AuLi3S2 (Ibam, No. 72); r²SCAN; bulk modulus B_0 42 GPa
LuAu (Cmcm); r²SCAN; bulk modulus B_0 100 GPa
Na2NiO2 (I4/mmm); r²SCAN+rVV10; bulk modulus B_0 53 GPa
CoHfC2 (P4/nmm, No. 129); r²SCAN; bulk modulus B_0 271 GPa